Formula & Space group & Case & Method & Result \\
\hline
triclinic CaMg$_{11}$Pd & P$\bar{1}$ & He$_{\mathrm{i}}^{0}$, simulation box of 26 atoms & LAK & DOS within ~0.4 eV of E$_{F}$ 0.429 states/eV per atom \\
trigonal PdNiCuIn$_{2}$ & P3m1 & Pd$_{\mathrm{i}}^{0}$, simulation box of 30 atoms & HSE06 hybrid DFT & DOS within ~0.4 eV of E$_{F}$ 0.316 states/eV per atom \\
Ti$_{2}$ZnN MAX phase & - & S$_{\mathrm{N}}$, sublattice concentration 1/8 & r2SCAN+SOC & DOS within ~0.4 eV of E$_{F}$ 0.523 states/eV per atom \\
orthorhombic HfTi$_{7}$C$_{2}$N$_{2}$ & Pmm2 & V$_{\mathrm{C}}^{0}$ (site 1 of 2), simulation box of 36 atoms & HISS & DOS within ~0.4 eV of E$_{F}$ 0.387 states/eV per atom \\
rhombohedral Ca$_{2}$N (dicalcium nitride) & R$\bar{3}$m & O$_{\mathrm{N}}$, sublattice concentration 1/16 & HSE12 & DOS within ~0.4 eV of E$_{F}$ 0.210 states/eV per atom \\
trigonal NaCu$_{4}$Se$_{4}$ & P$\bar{3}$m1 & - & GGA-PBEsol & DOS within ~0.4 eV of E$_{F}$ 0.295 states/eV per atom \\
trigonal PtNiAl$_{3}$ & P3m1 & V$_{\mathrm{Al}}^{0}$ (site 6 of 9), simulation box of 45 atoms & GGA-PBEsol & DOS within ~0.4 eV of E$_{F}$ 0.287 states/eV per atom \\
tetragonal CoPt$_{3}$Ni$_{4}$ & P4/mmm & - & r2SCAN+rVV10 & DOS within ~0.4 eV of E$_{F}$ 1.059 states/eV per atom; degree of spin polarisation around E$_{F}$ -63.79 %; maximum spin magnetic moment on a single atom 2.078 μB \\